crystal & system & theory & remark & O 1s XPS binding energy shift (initial-state approximation) referenced to the mean of all O sites in the defect-free film [eV] & O 1s binding energy shift without final-state effects, relative to the same atom in the absence of the defect [eV] \\
\hline
amorphous In-Ga-O with In:Ga = 2:1 & O atom (bonded to 1 In and 2 Ga; 3.15 Å from the defect) at an O vacancy holding one H (charge -1; as H on metal; the missing O was bonded to 2 In and 2 Ga; nearest metals In at 1.9 Å, Ga at 1.9 Å, Ga at 2.1 Å, In at 2.6 Å and Ga at 3.5 Å) & r2SCAN & not checked against measurements; a learned potential made the glass; metals trap two of the electrons, and in HSE06 such forms are almost never as stable as charge +1; without the cell's charged background, about 0.2 eV higher per unit of positive charge; with the core hole its sign may differ & 0.02 & -0.31 \\
amorphous In-Zn oxide (In:Zn = 2:1) & O atom (bonded to 2 In and 2 Zn; 1.74 Å from the defect) at interstitial H (charge +1; as a hydroxyl; nearest metals Zn at 2.3 Å, In at 2.6 Å, In at 2.7 Å, In at 2.7 Å and In at 2.8 Å) & r2SCAN & not checked against measurements; a learned potential made the glass; the structure isn't a minimum in HSE06; without the cell's charged background, about 0.2 eV higher per unit of positive charge; with the core hole its sign may differ & 0.36 & 0.16 \\
amorphous In-Ga-Zn oxide (In:Ga:Zn = 1:4:1) & O atom (bonded to 1 In, 1 Ga and 2 Zn; 3.31 Å from the defect) at interstitial H (charge -1; as a hydroxyl; nearest metals Zn at 2.7 Å, In at 2.7 Å, In at 3.1 Å, Zn at 3.2 Å and Ga at 3.3 Å) & r2SCAN & not checked against measurements; a learned potential made the glass; metals trap two of the electrons, and in HSE06 such forms are almost never as stable as charge +1; without the cell's charged background, about 0.2 eV higher per unit of positive charge; with the core hole its sign may differ & -0.14 & 0.03 \\
amorphous In-Ga-O with In:Ga = 1:2 & O atom (bonded to 1 In and 2 Ga; to 2 In and 2 Ga without the defect; 3.15 Å from the defect) at interstitial H (charge +1; as a hydroxyl; nearest metals Ga at 2.4 Å, Ga at 2.5 Å, In at 3.0 Å, Ga at 3.2 Å and Ga at 3.3 Å) & r2SCAN & not checked against measurements; a learned potential made the glass; includes a lasting rearrangement of the glass; without the cell's charged background, about 0.2 eV higher per unit of positive charge; with the core hole its sign may differ & -0.58 & -0.61 \\
amorphous Ga-Zn-O with Ga:Zn = 1:2 & O atom (bonded to 2 Ga and 2 Zn; 3.87 Å from the defect) at an O vacancy holding two H (charge 0; as two H on metals; the missing O was bonded to 4 Zn; nearest metals Zn at 1.6 Å, Zn at 1.8 Å, Zn at 2.3 Å, Zn at 2.6 Å and Zn at 3.4 Å) & r2SCAN & not checked against measurements; a learned potential made the glass; with the core hole its sign may differ & 0.03 & -0.06 \\